First-principles data

compound & case & theory & shortest Ir-Ir bond distance [Å] & maximum bond distance r$_{max}$(Ir–Ir) [Å] \\
\hline
Ir(111), with a quarter layer of O in fcc hollows (2×2) & surface Ir atom (bonded to 12 Ir; 3.4 Å below the surface's top heavy atom; one of 16 alike) & r²SCAN+rVV10 & 2.67 & 2.77 \\